Calculated properties

Task: estimate the result of a mean-field microkinetic model on r²SCAN+rVV10//rev-vdW-DF2 (worse than guessing on published processes) for the Ir(CH2CHCHCH2)Cp/N₂H₄ thermal ALD process for Ir on Ir(111) (doses: 10 Pa for 2 s then 100 Pa for 10 s, with 5 s purges) (remark: this model missed its lab check; the model has no sink for the precursor's carbon, so any that stays limits growth; no growth of Ir, with solid C favoured; that may be false, as this functional puts deposition too far uphill).
Answer: net growth per cycle (GPC) of Ir at 200 °C 0.00 atoms/nm²